Relaxed structures from a DFT study of BF3 adsorbed on bare In0.5Ga0.5As(110)

They can include metastable forms and reference structures, such as a clean host or a free molecule. Learned potentials proposed many of the starting structures, and made any amorphous part.

A slab (As30BF3Ga15In15), relaxed in r2SCAN+rVV10 with the first 24 atoms held:
64
Lattice="10.1604 0 0 -0.0606 14.3474 0 0 0 26" pbc="T T F"
As 9.29 2.441 5
As 2.495 7.223 5.001
As 5.863 12.005 5.002
As 2.868 0.101 5.187
As 6.235 4.884 5.186
As 9.6 9.665 5.185
In 0.324 0.246 5.726
In 3.692 5.027 5.726
In 7.057 9.808 5.729
Ga 7.025 2.679 5.833
Ga 0.23 7.46 5.834
Ga 3.598 12.243 5.835
As 5.894 1.146 7.337
In 0.028 3.471 7.277
As 9.26 5.927 7.338
In 3.393 8.253 7.279
As 2.467 10.711 7.339
In 6.761 13.036 7.279
Ga 3.418 1.101 7.382
Ga 6.785 5.884 7.382
Ga -0.008 10.668 7.379
As 2.648 3.445 7.492
As 6.013 8.226 7.495
As 9.381 13.01 7.493
As 5.926 4.775 9.442
As 9.292 9.566 9.445
As 2.51 14.323 9.441
As 9.456 2.239 9.5
In 6.833 2.317 9.485
Ga 3.448 4.703 9.471
In 0.046 7.11 9.473
As 2.671 7.061 9.537
Ga 6.807 9.465 9.498
As 6.05 11.842 9.547
In 3.421 11.861 9.497
Ga 0.027 14.232 9.493
As 2.551 3.53 11.437
Ga 0.097 3.496 11.457
As 5.888 8.296 11.489
As 9.286 13.074 11.505
As 9.406 5.801 11.579
Ga 3.421 8.219 11.617
As 2.638 10.576 11.646
Ga 6.814 13.019 11.614
As 6.092 1.032 11.653
In 3.457 1.077 11.684
In 6.775 5.832 11.728
In 0.007 10.587 11.741
Ga 3.716 12.152 13.141
Ga 7.028 2.663 13.189
Ga 0.303 7.258 13.212
In 0.385 0.194 13.271
In 7.037 9.794 13.266
In 3.52 4.974 13.359
As 9.448 2.548 13.594
As 2.658 7.38 13.797
As 6.055 12.152 13.796
As 6.058 4.684 14.028
As 9.491 9.362 13.999
As 2.783 14.234 13.99
F 1.679 3.816 14.737
F 10.019 5.218 14.782
B 0.32 3.945 15.062
F 0.026 3.506 16.295

A slab (As30BF3Ga15In15), relaxed in r2SCAN+rVV10 with the first 24 atoms held:
64
Lattice="10.1604 0 0 -0.0606 14.3474 0 0 0 26" pbc="T T F"
As 9.29 2.441 5
As 2.495 7.223 5.001
As 5.863 12.005 5.002
As 2.868 0.101 5.187
As 6.235 4.884 5.186
As 9.6 9.665 5.185
In 0.324 0.246 5.726
In 3.692 5.027 5.726
In 7.057 9.808 5.729
Ga 7.025 2.679 5.833
Ga 0.23 7.46 5.834
Ga 3.598 12.243 5.835
As 5.894 1.146 7.337
In 0.028 3.471 7.277
As 9.26 5.927 7.338
In 3.393 8.253 7.279
As 2.467 10.711 7.339
In 6.761 13.036 7.279
Ga 3.418 1.101 7.382
Ga 6.785 5.884 7.382
Ga -0.008 10.668 7.379
As 2.648 3.445 7.492
As 6.013 8.226 7.495
As 9.381 13.01 7.493
As 5.924 4.781 9.445
As 9.304 9.542 9.438
As 2.499 14.341 9.443
In 6.839 2.325 9.475
As 9.465 2.28 9.535
Ga 3.44 4.683 9.497
In 0.053 7.079 9.495
As 2.682 7.059 9.546
Ga 6.821 9.451 9.492
As 6.028 11.806 9.502
In 3.405 11.882 9.487
Ga 0.021 14.269 9.471
As 9.284 13.095 11.436
As 2.521 3.514 11.487
As 5.918 8.292 11.502
Ga 6.831 13.062 11.46
As 6.039 1.019 11.584
Ga 0.055 3.436 11.616
As 9.432 5.793 11.644
Ga 3.447 8.236 11.613
In 3.406 1.049 11.729
In 6.802 5.807 11.737
In 0.028 10.642 11.683
As 2.663 10.598 11.653
Ga 0.348 7.37 13.14
Ga 7.098 2.49 13.205
Ga 3.6 12.229 13.188
In 3.669 5.013 13.264
In 7.118 9.757 13.268
In 0.149 0.19 13.36
As 6.019 12.109 13.593
As 9.451 2.6 13.796
As 2.688 7.37 13.796
As 6.124 4.588 13.997
As 9.575 9.451 13.989
As 2.628 14.248 14.028
F 8.416 13.366 14.73
F 6.657 0.421 14.796
B 7.057 13.495 15.064
F 6.772 13.044 16.295

A slab (As30BF3Ga15In15), relaxed in r2SCAN+rVV10 with the first 24 atoms held:
64
Lattice="10.1604 0 0 -0.0606 14.3474 0 0 0 26" pbc="T T F"
As 9.29 2.441 5
As 2.495 7.223 5.001
As 5.863 12.005 5.002
As 2.868 0.101 5.187
As 6.235 4.884 5.186
As 9.6 9.665 5.185
In 0.324 0.246 5.726
In 3.692 5.027 5.726
In 7.057 9.808 5.729
Ga 7.025 2.679 5.833
Ga 0.23 7.46 5.834
Ga 3.598 12.243 5.835
As 5.894 1.146 7.337
In 0.028 3.471 7.277
As 9.26 5.927 7.338
In 3.393 8.253 7.279
As 2.467 10.711 7.339
In 6.761 13.036 7.279
Ga 3.418 1.101 7.382
Ga 6.785 5.884 7.382
Ga -0.008 10.668 7.379
As 2.648 3.445 7.492
As 6.013 8.226 7.495
As 9.381 13.01 7.493
As 5.915 4.736 9.404
As 9.289 9.555 9.435
As 2.506 14.336 9.445
In 6.855 2.286 9.492
As 9.479 2.273 9.539
Ga 3.432 4.694 9.482
In 0.053 7.098 9.481
As 2.676 7.057 9.538
Ga 6.802 9.48 9.486
As 6.047 11.847 9.54
In 3.422 11.873 9.489
Ga 0.016 14.252 9.492
As 2.545 3.523 11.485
As 5.89 8.313 11.462
As 9.269 13.085 11.484
Ga 0.074 3.469 11.591
As 9.437 5.81 11.619
In 6.816 5.87 11.594
Ga 3.425 8.242 11.601
As 2.635 10.585 11.63
Ga 6.804 12.988 11.627
As 6.085 1.008 11.656
In 3.453 1.061 11.711
In 0.006 10.624 11.701
Ga 3.71 12.144 13.149
In 0.322 0.243 13.248
Ga 7.208 2.548 13.153
Ga 0.272 7.378 13.189
In 3.584 5.098 13.258
In 7.016 9.713 13.329
As 9.525 2.607 13.809
As 6.083 4.604 13.813
As 2.64 7.427 13.816
As 6.045 12.107 13.808
As 9.515 9.465 13.977
As 2.728 14.205 13.977
F 6.51 7.369 14.778
F 8.428 6.11 14.91
B 7.104 6.201 15.219
F 6.76 5.831 16.459

A slab (As30BF3Ga15In15), relaxed in r2SCAN+rVV10 with the first 24 atoms held:
64
Lattice="10.1604 0 0 -0.0606 14.3474 0 0 0 26" pbc="T T F"
As 9.29 2.441 5
As 2.495 7.223 5.001
As 5.863 12.005 5.002
As 2.868 0.101 5.187
As 6.235 4.884 5.186
As 9.6 9.665 5.185
In 0.324 0.246 5.726
In 3.692 5.027 5.726
In 7.057 9.808 5.729
Ga 7.025 2.679 5.833
Ga 0.23 7.46 5.834
Ga 3.598 12.243 5.835
As 5.894 1.146 7.337
In 0.028 3.471 7.277
As 9.26 5.927 7.338
In 3.393 8.253 7.279
As 2.467 10.711 7.339
In 6.761 13.036 7.279
Ga 3.418 1.101 7.382
Ga 6.785 5.884 7.382
Ga -0.008 10.668 7.379
As 2.648 3.445 7.492
As 6.013 8.226 7.495
As 9.381 13.01 7.493
As 5.926 4.781 9.446
As 9.305 9.541 9.438
As 2.5 14.34 9.443
In 6.841 2.325 9.475
As 9.466 2.279 9.535
Ga 3.441 4.682 9.497
In 0.054 7.078 9.495
As 2.684 7.059 9.546
Ga 6.822 9.451 9.493
As 6.03 11.806 9.502
In 3.406 11.882 9.487
Ga 0.022 14.268 9.471
As 9.287 13.095 11.437
As 2.523 3.513 11.487
As 5.92 8.291 11.503
Ga 6.833 13.06 11.461
As 6.042 1.018 11.584
Ga 0.056 3.436 11.615
As 9.434 5.793 11.644
Ga 3.449 8.235 11.613
In 3.41 1.049 11.728
In 6.804 5.806 11.738
In 0.031 10.642 11.683
As 2.665 10.597 11.654
Ga 0.351 7.369 13.14
Ga 7.101 2.485 13.207
Ga 3.604 12.227 13.188
In 3.672 5.011 13.264
In 7.121 9.756 13.269
In 0.156 0.191 13.358
As 6.022 12.108 13.595
As 9.455 2.599 13.795
As 2.691 7.369 13.796
As 6.127 4.585 13.997
As 9.579 9.45 13.989
As 2.634 14.247 14.028
F 8.418 13.374 14.731
F 6.653 0.422 14.8
B 7.062 13.499 15.067
F 6.778 13.045 16.297
